DD-RSH-CAM with spin-orbit coupling gives Ag₂TlNa₃O₆ [C2/m, monoclinic] a computed DD-RSH-CAM direct–fundamental gap difference E_g,dir − E_g of 0.52 eV.

r²SCAN predicts that AlHf15N8 [Imm2] has a total magnetic moment per atom of 0.0 μB per atom.